First-principles data

Formula  Space group  System  Method  Remark  Result
fluorinated m-HfO2(001) with 7.6 bridging F/nm²  -  F atom (bonded to 3 Hf of the surface) of reacted F2 (split into 2 × F (on Hf)), adsorbed at an areal density of 0.95/nm²  r2SCAN ΔSCF on r2SCAN+rVV10 geometries  not checked against measurements; one of several forms of this termination; the surface is metastable, as it has a lower form; other products may be lower  F 1s core-electron binding energy shift (ΔCEBE) relative to F bound to F in an isolated F2 molecule -5.21 eV; F 1s initial-state shift vs F bound to F in gaseous F2 -2.14 eV; final-state contribution to the F 1s core-level shift relative to F bonded to F in gas-phase F2 -3.07 eV
4H-SiC(0001), with one OH on each top Si atom  -  F atom (in CHF2; bonded to C; one of 2 alike) of reacted CF2 (turned into CHF2 (with H from the slab, on O)), coverage 1.02 per nm²  r2SCAN ΔSCF on r2SCAN+rVV10 geometries  not checked against measurements; an idealized termination; other products may be lower  chemical shift ΔEb of the fluorine 1s binding energy relative to fluorine bonded to carbon in CF2 vapour -3.62 eV; initial-state contribution to the fluorine 1s chemical shift from fluorine bonded to carbon in CF2 vapour -2.00 eV; F 1s BE shift due to final-state effects, referenced to F bound to C in CF2 vapor -1.62 eV
wurtzite GaN  P63mc  Sc on Ga's site next to interstitial F, charge -1, atom: F with 1 Sc at 1.97 Å, 2 Ga at 2.01 Å and 6 N at 2.32 to 2.47 Å, part of the defect  r2SCAN ΔSCF  such values missed their lab check, which had only other elements  F 1s binding energy minus that of fluorine substituting for nitrogen in charge state +2 -3.35 eV; initial-state component of the F 1s XPS chemical shift, referenced to fluorine substituting for nitrogen in the +2 charge state -3.96 eV; final-state contribution to the F 1s core-level shift relative to F on the N site in charge state +2 0.61 eV
Si(100)-(2×1), with one F on each dimer atom  -  F atom (bonded to Si of the surface) of reacted hexafluorobutadiene (split into C4F5 (on Si) and F (on Si)), coverage 0.85 per nm²  HSE06 ΔSCF on r2SCAN+rVV10 geometries  not checked against measurements; other products may be lower  gas-phase-referenced F 1s CLS (C4F6, F bonded to C, F–C 1.35 Å) -1.47 eV